First-principles data

We ran HSE06 on La on the Sr site (La_Sr) (12-fold site) in Ba₁₁Sr₃ (C2/m, No. 12) (1 in 6) and found that its DOS within ~0.4 eV of EF is 1.525 states/eV per atom.

We ran r2SCANh on the neutral F self-interstitial (Fᵢ) in ScMoO₄F (C2/m, No. 12) (28-atom cell) (remark: doubtful) and found that its computed HOMO-LUMO gap is 0.205 eV.

When CaCuBi(100) surface (P4/nmm, No. 129) (11.3 Å film) is calculated with LDA, the E_vac − EF is 3.12 eV.

We ran r2SCAN on Ga₃Al₅PAs₇ (Pm, No. 6) and found that its computed largest eigenvalue gap in the neighborhood of the Fermi level is 1.665 eV and its computed HOMO-LUMO gap is 1.665 eV.

When Co₅Ga₄Al(110) surface (P4/mmm, No. 123) (8.0 Å film) is calculated with MACE-MPA-0 (machine-learned potential), the surface energy is 1.59 J/m2.

We ran HISS on ZrNiGe(001) surface (Pnma, No. 62) (3.6 Å film) and found that its computed band gap is 0.00 eV.

We ran r2SCAN+D3(BJ) on Pb on the Sb site (Pb_Sb) (next to 6 Se) in Sb₂Se₂Te (R3m, No. 160) (1 in 14) and found that its a-axis length is 4.112 Å, its lattice constant c is 29.69 Å, its avg. dopant–NN distance (6 neighbors) is 3.043 Å and its atomic volume change ΔΩ/Ω0 is 0.393 %.

We ran MACE-MPA-0 (machine-learned potential) on BaTaSbO₆ (P312, No. 149) and found that its B0 is 84 GPa.